Computed values

| Crystal | Symmetry | Functional | Remark | Bulk modulus [GPa] | experimental value |
|---|---|---|---|---|---|
| RhCoZnSn | F4̄3m, No. 216 | HSE06 | doubtful | 141 | - |
| ordered LiBSe₀.₅S₁.₅ | C2, No. 5 | MACE-MPA-0 (machine-learned potential) | - | 70 | - |
| Hf₃Zr₆N | Cmc2₁, No. 36 | SevenNet-0 (machine-learned potential) | - | 78 | - |
| wolfram | - | SevenNet-0 (machine-learned potential) | - | 300 | bulk modulus = 310 GPa (bcc, 298 K) |
| RhCo₂Ni | P3m1, No. 156 | GGA-PBEsol | - | 246 | - |
| BaMgGe | P4/nmm, No. 129 | r²SCAN | - | 35 | - |
| Cd2HgZn3Te6 | P31m | r²SCAN | - | 44 | - |
| MnFe₄Ni | Amm2, No. 38 | r²SCAN | doubtful | 157 | - |
| SrScCuTe₃ | P2₁/m, No. 11 | PET-OMAD-S (machine-learned potential) | - | 40 | - |
| Rh₂InSn | I4/mmm, No. 139 | WC | - | 161 | - |
| Ni3Pt5Si4 | I-42m | r²SCAN | - | 211 | - |
| ordered Mg₀.₅Cd₀.₅S | Cm, No. 8 | GGA-PBEsol | - | 60 | - |